Computed values

1. monoclinic rhodium copper telluride (RhCuTe4) in P2/m: PBEsol ΘD (elastic) 214.3 K
2. monoclinic ordered Cd0.25Zn0.75Se0.75Te0.25 in Cm: Stillinger-Weber (force field) ΘD (elastic) 265.6 K